1. Σ3 (7 7 -11)/(-5 -5 13) [1-10] asymmetric tilt grain boundary in iridium, fcc phase: r²SCAN shortest Ir-Ir distance 2.60 Å